First-principles data

[LDA] Ni3CuAl4 in No. 229, Cd(Al), 1 in 16: N(E) within ~0.4 eV of EF = 0.361 states/eV per atom
[LAK] Sr2Pd3ZnSi4 in No. 115: N(E) within ~0.4 eV of EF = 0.390 states/eV per atom
[vdW-DF3-opt2] VPd9Zn2 in No. 123: N(E) within ~0.4 eV of EF = 0.897 states/eV per atom
[HSE06] YZnSn in P63/mmc, Lu substituting for Y (next to 6 Zn), 1 in 12: N(E) within ~0.4 eV of EF = 0.148 states/eV per atom
[PBEsol] V8Ga2C3N3 in No. 164, Ta(V) (next to 3 N), 12.5% Ta: N(E) within ~0.4 eV of EF = 0.527 states/eV per atom
[HISS] RuB in P-6m2, Li substituting for Ru, 1 in 18: N(E) within ~0.4 eV of EF = 0.172 states/eV per atom
[PBEsol] Hf2ZrCo4Si4 in No. 71, neutral H(i), 33-atom cell: N(E) within ~0.4 eV of EF = 0.628 states/eV per atom
[HISS] Hf5Si3 in No. 193, Bi(Si), 1 in 12: N(E) within ~0.4 eV of EF = 0.372 states/eV per atom
[PBEsol] Rh7In in No. 225, Cd(In), 1 in 4: N(E) within ~0.4 eV of EF = 1.094 states/eV per atom
[r2SCAN] Hf2Ti6C5 in No. 8, Mo(Hf) (4-fold site), 1 in 4: N(E) within ~0.4 eV of EF = 0.442 states/eV per atom
[OFR2] CaAg4P2 in P42/mnm: N(E) within ~0.4 eV of EF = 0.172 states/eV per atom
[HSE03] Sc2RuZn4 in No. 129, Cd(Zn), 1 in 16: N(E) within ~0.4 eV of EF = 0.202 states/eV per atom
[LDA] MoFeIr6 in No. 123, W(Mo), 1 in 4 (remark: not the ground state): N(E) within ~0.4 eV of EF = 0.921 states/eV per atom, spin polarisation of the electronic states near the Fermi level = -2.71 %, total spin moment per cell = 12.26 Bohr magnetons, highest spin magnetic moment among all atomic sites = 2.556 Bohr magnetons
[PBEsol] Ti6NbMoC4 in No. 160, Hf(Ti) (site 1 of 2), 1 in 12: N(E) within ~0.4 eV of EF = 0.719 states/eV per atom
[r2SCAN] La2CuZn4Al3 in P-4m2, neutral La-on-Zn antisite (site 3 of 3), 30-atom cell: N(E) within ~0.4 eV of EF = 0.425 states/eV per atom
[GAM] Co4Pd3Ni3 in P3m1, In substituting for Pd (site 1 of 3), 8.33% In: N(E) within ~0.4 eV of EF = 1.123 states/eV per atom, spin polarisation of the electronic states near the Fermi level = -72.53 %, total spin moment per cell = 40.51 Bohr magnetons, highest spin magnetic moment among all atomic sites = 1.992 Bohr magnetons
[TASK] Pd6Au5In in No. 71, neutral V(Pd) (next to 6 Au, 2 In and 4 Pd), 36-atom cell: N(E) within ~0.4 eV of EF = 0.379 states/eV per atom
[LDA] TaPd6Te in No. 123: N(E) within ~0.4 eV of EF = 0.541 states/eV per atom
[r2SCAN] YSi2 in P6/mmm, Li substituting for Si, 6.25% Li: N(E) within ~0.4 eV of EF = 0.439 states/eV per atom
[BEEF-vdW] ScZnVO4 in No. 74: N(E) within ~0.4 eV of EF = 0.328 states/eV per atom, spin polarisation of the electronic states near the Fermi level = 99.11 %, highest spin magnetic moment among all atomic sites = 1.775 Bohr magnetons
[r2SCAN] SrHf7C8 in No. 69, close pair: N(E) within ~0.4 eV of EF = 0.294 states/eV per atom
[PBEsol] Hf3Ta3NbC7 in I4mm, P substituting for C (site 1 of 7), 7.14% P: N(E) within ~0.4 eV of EF = 0.281 states/eV per atom
[BLYP] Sr2Ca6RhAg in No. 225, La(Sr), 1 in 8: N(E) within ~0.4 eV of EF = 0.784 states/eV per atom
[PBEsol] SrSn2 in No. 164: N(E) within ~0.4 eV of EF = 0.120 states/eV per atom
[AM05] Mn3Co2Pt3Ni4 in No. 99: N(E) within ~0.4 eV of EF = 1.311 states/eV per atom, spin polarisation of the electronic states near the Fermi level = -8.44 %, highest spin magnetic moment among all atomic sites = 3.419 Bohr magnetons
[mBEEF] Mg7TiH16 in No. 225, neutral Ti(Mg) (site 2 of 2), 24-atom cell: N(E) within ~0.4 eV of EF = 0.088 states/eV per atom, total spin moment per cell = 2.997 Bohr magnetons, highest spin magnetic moment among all atomic sites = 1.110 Bohr magnetons
[SOGGA] Ti8C3P2N3 in No. 164, As(P), 25% As: N(E) within ~0.4 eV of EF = 0.351 states/eV per atom
[HSE06] CaZr3N4 in No. 194: N(E) within ~0.4 eV of EF = 0.213 states/eV per atom
[BEEF-vdW] TiIr2In in No. 139, neutral N(i), 32-atom cell: N(E) within ~0.4 eV of EF = 0.365 states/eV per atom
[rVV10] Hf4S7Te in No. 6: N(E) within ~0.4 eV of EF = 0.169 states/eV per atom
[r2SCAN+rVV10] Nb3Mo in No. 123: N(E) within ~0.4 eV of EF = 1.089 states/eV per atom
[vdW-DF3-opt2] Sc2AuAg3 in No. 99, Ga(Au), 1 in 4: N(E) within ~0.4 eV of EF = 0.361 states/eV per atom